Calculated properties

According to DFT-PBEsol, La2PdNiSi4 (Amm2) has a ΔEf of -0.8 eV per atom.
According to MACE-MPA-0 (machine-learned potential), tetragonal lithium silver telluride (LiAgTe) (P4/nmm) has a ΔEf of -0.5 eV per atom.
According to PW91, Pb2Sn4SSe5 (Cm) (remark: doubtful: it includes the strain energy of another functional's geometry) has a ΔEf of -0.5 eV per atom.
According to revTPSS, tetragonal magnesium zinc sulfide (MgZnS2) (P4/mmm) (remark: doubtful: it includes the strain energy of another functional's geometry) has a ΔEf of -1.0 eV per atom.